Simulation summary

With r²SCAN, we obtain for the (100) surface plane of half-Heusler TmNiBi (outermost layer a half-occupied layer of Ni, subsurface TmBi) a surface relaxation Δz of the outer Ni atoms (relative to the slab center, outward positive) of -0.45 Å. With r2SCAN+U, we obtain for the (001) surface plane of BaCrF5 (space group No. 19) (outermost layer 2 F, subsurface BaF) a surface relaxation Δz of the outer F atoms (relative to the slab center, outward positive) of 0.01 Å. With r²SCAN, we obtain for the (111) surface plane of GaTaO4 (space group No. 12) (outermost layer O, subsurface TaO and Ga) a surface relaxation Δz of the outer O atoms (relative to the slab center, outward positive) of -0.02 Å. With r²SCAN, we obtain for the (210) surface of Ba6In2O (space group Fm-3m) (ending in half a plane of Ba2In2 over Ba) a surface relaxation Δz of the outer In atoms (relative to the slab center, outward positive) of -2.21 Å and a surface relaxation Δz of the outer Ba atoms (relative to the slab center, outward positive) of -1.01 Å. Calculations on the (101) surface plane of La5Tl3 (space group No. 140) (outermost layer La, subsurface Tl) with r²SCAN yield a surface relaxation Δz of the outer La atoms (relative to the slab center, outward positive) of -0.43 Å. Calculations on the (100) surface of MgTiIrAl (space group F-43m) (ending in half a plane of TiAl over MgIr) with r²SCAN yield a surface relaxation Δz of the outer Ti atoms (relative to the slab center, outward positive) of -0.39 Å and a surface relaxation Δz of the outer Al atoms (relative to the slab center, outward positive) of -0.37 Å. Calculations on the (10-14) surface plane of La2TeF4 (space group No. 166) (outermost layer F, subsurface F and La) with r²SCAN yield a surface relaxation Δz of the outer F atoms (relative to the slab center, outward positive) of -0.33 Å. With r²SCAN, we obtain for the (001) surface plane of Ba2LaBiO6 (space group No. 12) (outermost layer a half-occupied layer of La, subsurface O) a surface relaxation Δz of the outer La atoms (relative to the slab center, outward positive) of -0.18 Å. Calculations on the (0001) surface plane of MgGeF6 (space group No. 148) (outermost layer a half-occupied layer of Mg, subsurface 3 F) with r²SCAN yield a surface relaxation Δz of the outer Mg atoms (relative to the slab center, outward positive) of -2.12 Å. With r2SCAN+rVV10, we obtain for the (110) surface plane of Sr3Al2Bi4 (space group No. 15) (outermost layer a half-occupied layer of Sr, subsurface Bi) a surface relaxation Δz of the outer Sr atoms (relative to the slab center, outward positive) of -0.32 Å. With r²SCAN, we obtain for the (100) surface plane of Ni4Au2Si7 (space group No. 12) (outermost layer Au, subsurface Si) a surface relaxation Δz of the outer Au atoms (relative to the slab center, outward positive) of -0.07 Å. With r²SCAN, we obtain for the (001) surface plane of orthorhombic YTiO3 (outermost layer 2 O, subsurface O) a surface relaxation Δz of the outer O atoms (relative to the slab center, outward positive) of -0.21 Å. Calculations on the (01-12) surface of K2LiAlH6 (space group R-3m) (ending in K over H) with r²SCAN yield a surface relaxation Δz of the outer K atoms (relative to the slab center, outward positive) of -0.20 Å. Calculations on the (110) surface plane of LaMgZn2 (space group No. 225) (outermost layer LaMgZn2, subsurface LaMgZn2) with r²SCAN yield a surface relaxation Δz of the outer La atoms (relative to the slab center, outward positive) of 0.02 Å, a surface relaxation Δz of the outer Mg atoms (relative to the slab center, outward positive) of -0.11 Å and a surface relaxation Δz of the outer Zn atoms (relative to the slab center, outward positive) of 0.09 Å. Calculations on the (112) surface plane of Ba3Hf2O7 (space group No. 139) (outermost layer Ba (out of BaO), subsurface O (out of BaO) and 2 O) with r²SCAN yield a surface relaxation Δz of the outer Ba atoms (relative to the slab center, outward positive) of -0.30 Å. With r²SCAN, we obtain for the (010) surface plane of Ruddlesden-Popper Ca4Ti3O10 (outermost layer 3 O, subsurface 2 Ca) a surface relaxation Δz of the outer O atoms (relative to the slab center, outward positive) of -0.21 Å. With r²SCAN, we obtain for the (100) surface plane of filled beta-Mn-type Mo3Pd2N (outermost layer Mo, subsurface Pd) a surface relaxation Δz of the outer Mo atoms (relative to the slab center, outward positive) of -0.27 Å. Calculations on the (110) surface of V3CrMn4 (space group P4/mmm) (ending in V3CrMn4 over V3CrMn4) with r²SCAN yield a surface relaxation Δz of the outer V atoms (relative to the slab center, outward positive) of 0.08 Å, a surface relaxation Δz of the outer Cr atoms (relative to the slab center, outward positive) of -0.05 Å and a surface relaxation Δz of the outer Mn atoms (relative to the slab center, outward positive) of -0.08 Å. With r2SCAN+rVV10, we obtain for the (20-1) surface plane of Ti3Te4 (space group No. 12) (outermost layer Te, subsurface Te and Ti) a surface relaxation Δz of the outer Te atoms (relative to the slab center, outward positive) of 0.05 Å. With r2SCAN+rVV10, we obtain for the (001) surface plane of RbHgSbSe3 (space group No. 14) (outermost layer Hg, subsurface Se) a surface relaxation Δz of the outer Hg atoms (relative to the slab center, outward positive) of 0.13 Å. Calculations on the (100) surface plane of Er4Pt9Al24 (space group No. 2) (outermost layer Al, subsurface ErPt3Al7) with r²SCAN yield a surface relaxation Δz of the outer Al atoms (relative to the slab center, outward positive) of -0.06 Å. Calculations on the (112) surface plane of Sc3IrC4 (space group No. 71) (outermost layer C, subsurface Sc) with r²SCAN yield a surface relaxation Δz of the outer C atoms (relative to the slab center, outward positive) of -0.40 Å. With r2SCAN+rVV10, we obtain for the (110) surface plane of In2GeTe (space group No. 122) (outermost layer In, subsurface GeTe) a surface relaxation Δz of the outer In atoms (relative to the slab center, outward positive) of -0.60 Å. With r²SCAN, we obtain for the (100) surface plane of Y2Cu2O5 (space group No. 33) (outermost layer a half-occupied layer of O, subsurface Cu, Y, a half-occupied layer of O and O) a surface relaxation Δz of the outer O atoms (relative to the slab center, outward positive) of -0.14 Å.